DFT results

Compound, System, Theory, Remark, Average first-shell distance around cerium [angstrom], Length of the shortest bond to cerium [angstrom], Longest bond length around Ce [angstrom], Distance of Ce from the ideal lattice position [angstrom], Mean NN distance d_NN of the replaced atom (undoped host) [angstrom], Average linear lattice expansion if the cell were free to relax [%]
rutile GeO₂ (P42/mnm) containing 1.5×10²¹ cm⁻³ substitutional Ce on Ge sites (4.17% site fraction), "periodic array of neutral dopants, at the undoped r2SCAN lattice, site symmetry mmm", DFT (r2SCAN), "not checked against measurements; another form is close in energy, and other methods may prefer it", 2.136, 2.125, 2.142, 0.00, 1.888, 0.930